{"formula": "TiMoCN", "sg": "Pmm2", "xc": "hybrid DFT (HSE06)", "remark": "doubtful: it includes the strain energy of another functional's geometry", "ΔEf [eV atom⁻¹]": -0.56}
{"formula": "pyrite-type RuO2", "observed": "RuO2 (P42/mnm): formation enthalpy = -72.8 kcal/mol, or -1.05 eV/atom (298 K)", "xc": "OFR2", "ΔEf [eV atom⁻¹]": -1.15}
{"formula": "Lu-Ni-Ga compound LuNiGa", "sg": "P-6m2", "xc": "MACE-MPA-0 (machine-learned potential)", "ΔEf [eV atom⁻¹]": -0.61}
{"formula": "P2Te", "sg": "P21/m", "xc": "rev-vdW-DF2", "ΔEf [eV atom⁻¹]": 0.11}
{"formula": "Au2HgSiS2Se2", "sg": "C2", "xc": "rev-vdW-DF2", "ΔEf [eV atom⁻¹]": -0.21}
{"formula": "titanium tantalum tungsten carbide Ti2TaWC4", "sg": "P2/m", "xc": "PET-OMat-S (machine-learned potential)", "ΔEf [eV atom⁻¹]": -0.64}
{"formula": "silver niobium boride AgNb2B6", "sg": "P6/mmm", "xc": "PET-OMAD-S (machine-learned potential)", "ΔEf [eV atom⁻¹]": -0.27}
{"formula": "rutile SnO2", "observed": "formation enthalpy = -580.7 kJ/mol (tetragonal, 298 K)", "xc": "r2SCAN+D3(BJ)-ATM", "ΔEf [eV atom⁻¹]": -1.92}
{"formula": "potassium zinc selenide K2ZnSe2", "sg": "Ibam", "xc": "DFT-PBEsol", "ΔEf [eV atom⁻¹]": -1.03}
{"formula": "Mg-Au-Cu compound MgAuCu2", "sg": "I-4m2", "xc": "hybrid DFT (HSE06)", "remark": "doubtful: it includes the strain energy of another functional's geometry", "ΔEf [eV atom⁻¹]": -0.24}
{"formula": "Sn2CGe", "sg": "R3m", "xc": "DFT (r2SCAN)", "ΔEf [eV atom⁻¹]": 0.63}
{"formula": "ZrTiSe3S3", "sg": "Pm", "xc": "r2SCAN+D3(BJ)", "ΔEf [eV atom⁻¹]": -1.23}
{"formula": "Au3Cu5", "sg": "Cmmm", "xc": "DFT (r2SCAN)", "ΔEf [eV atom⁻¹]": -0.04}
{"formula": "strontium gold nitride Sr6AuN", "sg": "C2/m", "xc": "hybrid DFT (HSE06)", "ΔEf [eV atom⁻¹]": -0.33}
{"formula": "Mg2Mn2SeTe3", "sg": "P-4m2", "xc": "DFT (LDA)", "remark": "not the ground state", "ΔEf [eV atom⁻¹]": -0.40}
{"formula": "Ca-Ag-Cu compound CaAgCu", "sg": "P4/nmm", "xc": "DFT (r2SCAN)", "ΔEf [eV atom⁻¹]": -0.10}